Formula & Theory & Remark & Migration barrier of the Si_Ir–V_Ir complex [eV] \\
\hline
Si diffusion in bulk Ir & PBEsol & the same calculation in r2SCAN missed its lab check & 1.87 \\